* α-BiFeO3, biaxially strained by +2.25% in the (0001) plane: r2SCAN net magnetic moment μ 0.00 μB/atom [experiment: BiFeO3 (perovskite): saturation moment per atom 0.01 μB (in a saturating field, 5 K, weak ferromagnetism of canted antiferromagnet, epitaxial film, SQUID magnetometry)]
* Fe3Co10Pd (P3m1): r2SCAN net magnetic moment μ 1.82 μB/atom
* KLaRu2O6 (P4/mmm, #123), ε_[001] = -2.4%, uniaxial: PBE (remark: doubtful) net magnetic moment μ 0.00 μB/atom
* Fe6PtNi5 (P4/mmm, #123), ε_[110] = -1.6%, uniaxial: PBE net magnetic moment μ 1.64 μB/atom
* Co3Rh (R-3m, #166): PBE net magnetic moment μ 1.44 μB/atom
* Fe3NiB2 (Fmm2, #42), ε_[001] = -3%, uniaxial: PBE net magnetic moment μ 0.96 μB/atom
* Bi2FeGaO6 (R3, #146): r2SCAN net magnetic moment μ 0.50 μB/atom
* BiMnO2S (P4mm, #99), constrained to the BiCoO2S lattice: AM05 net magnetic moment μ 0.80 μB/atom